r²SCAN gives fluorine incorporated in place of oxygen in a low-density amorphous InGaZnO4 network (mass density 5.53 g/cm³) (total charge +1, fluoride configuration, F forming a 1.86 Å bond to Ga and a 2.24 Å bond to In) (remark: a learned potential made the glass) a maximum harmonic wavenumber ν̃_max of the defect atoms, host held fixed of 476 cm-1 and a q_Bader of that F of -0.78 e.